compound & space group & theory & unit-cell parameter a [Å] & lattice constant b [Å] & c [Å] & density ρ [g/cc] & mean nearest-neighbour distance [Å] \\
\hline
Mo1 Si1 W1 & Pmmn, orthorhombic & DFT-r2SCAN & 3.163 & 4.184 & 6.736 & 11.47 & 2.491 \\